crystal, space group, theory, result
Hf3SnC, Cmcm, r2SCAN meta-GGA, absorption of a small sphere in water (400 to 700 nm) 14 μm²/μm³; absorption of a small sphere in water (700 to 1350 nm) 6.2 μm²/μm³
Sn₄AuAg, I4̄m2, r2SCAN meta-GGA, mean Bader charge (Ag) -0.30 e; mean Bader charge (Au) -0.77 e; mean Bader charge (Sn) 0.27 e
Cs₂Sb₂B₂O₇, P3̄m1, r²SCAN shifted to the HSE06 gap, refractive index at long wavelengths 1.88; electronic permittivity 3.53; refractive index at 589 nm 1.93; birefringence at long wavelengths 0.115; birefringence at 589 nm 0.144; Abbe number 23
Y2Zn7Al, P-4m2, r2SCAN meta-GGA, mean Bader charge (Y) 1.69 e; mean Bader charge (Zn) -0.61 e; mean Bader charge (Al) 0.91 e